First-principles data

amorphous InGaZnO4, O atom (bonded to 1 In, 1 Ga and 1 Zn at 1.82 to 2.10 Å) (the lower in coupling of 2 such), defect-free, quenched sample 5 by HSE06 on r2SCAN geometries (remark: such values missed their lab check; a learned potential made the glass) -> ¹⁷O quadrupolar coupling constant C_Q 5.90 MHz
amorphous In-Ga-Zn-O (In:Ga:Zn = 3:1:2), O atom (bonded to 2 In and 1 Ga at 1.82 to 2.04 Å), sample 3, generated by quenching, no defect introduced by HSE06 on r2SCAN geometries (remark: such values missed their lab check; a learned potential made the glass) -> ¹⁷O quadrupolar coupling constant C_Q 5.78 MHz
amorphous In-Ga-Zn-O (In:Ga:Zn = 2:1:1), O atom (bonded to 1 In, 1 Ga and 1 Zn; 2.61 Å from the defect) at an O vacancy holding two H (charge 0; as two H on metals; the missing O was bonded to 2 Ga and 1 Zn; nearest metals Ga at 1.9 Å, Zn at 1.9 Å, Ga at 2.2 Å, Ga at 2.8 Å and In at 3.6 Å) by r²SCAN (remark: such values missed their lab check; a learned potential made the glass; includes a lasting rearrangement of the glass) -> ¹⁷O quadrupolar coupling constant C_Q 5.44 MHz, EFG asymmetry parameter η 0.11
amorphous indium gallium oxide with an atomic In:Ga ratio of 3:1, O atom (bonded to 2 In and 1 Ga; 2.65 Å from the defect) at an O vacancy holding two H (charge 0; as two H on metals; the missing O was bonded to 2 In and 2 Ga; nearest metals Ga at 2.1 Å, In at 2.1 Å, Ga at 2.2 Å, In at 2.5 Å and Ga at 3.3 Å) by r²SCAN (remark: such values missed their lab check; a learned potential made the glass) -> ¹⁷O quadrupolar coupling constant C_Q 5.45 MHz, EFG asymmetry parameter η 0.45
amorphous In-Ga-Zn-O (In:Ga:Zn = 2:2:1), O atom (bonded to 2 In and 1 Ga at 1.84 to 2.23 Å), sample 8, generated by quenching, no defect introduced by HSE06 on r2SCAN geometries (remark: such values missed their lab check; a learned potential made the glass) -> ¹⁷O quadrupolar coupling constant C_Q 3.23 MHz